[Meep, on r²SCAN] LiRuO₂ [No. 58], gap: HSE06: mask ΔBF between two pitches = 7.6 nm, dense-line contrast of the mask = 99.4 %